DFT results

DFT (r2SCAN) predicts that Ag<sub>2</sub>AlLa (Pnma) has a real part ε<sub>1</sub> of the complex permittivity for 633 nm light of -5.2 and an ε<sub>2</sub> at 633 nm of 20.

DFT (r2SCAN) gives LaRu2Ga3 (Cmcm) a real part ε<sub>1</sub> of the complex permittivity for 633 nm light of -5.4 and an ε<sub>2</sub> at 633 nm of 15.

DFT (r2SCAN) predicts that Ba2Pt2Ge (C2/c) has a real part ε<sub>1</sub> of the complex permittivity for 633 nm light of 1.9 and an ε<sub>2</sub> at 633 nm of 15.

DFT (r2SCAN) gives Hf<sub>6</sub>NS (R-3) a real part ε<sub>1</sub> of the complex permittivity for 633 nm light of 3.8 and an ε<sub>2</sub> at 633 nm of 19.

DFT (r2SCAN) predicts that Au<sub>4</sub>CaMgSn<sub>2</sub> (R-3m) has a real part ε<sub>1</sub> of the complex permittivity for 633 nm light of -13 and an ε<sub>2</sub> at 633 nm of 20.

DFT (r2SCAN) gives MgNi<sub>2</sub>Sc<sub>6</sub> (Immm) a real part ε<sub>1</sub> of the complex permittivity for 633 nm light of -3.4 and an ε<sub>2</sub> at 633 nm of 16.

r2SCAN+rVV10 gives Ag<sub>3</sub>MnSe<sub>4</sub>Tl (P-43m) a real part ε<sub>1</sub> of the complex permittivity for 633 nm light of 2.6 and an ε<sub>2</sub> at 633 nm of 4.5.

DFT (r2SCAN) gives As<sub>3</sub>Ca<sub>4</sub>F<sub>2</sub>Sr<sub>2</sub> (I4/mmm) a real part ε<sub>1</sub> of the complex permittivity for 633 nm light of 5.5 and an ε<sub>2</sub> at 633 nm of 1.9.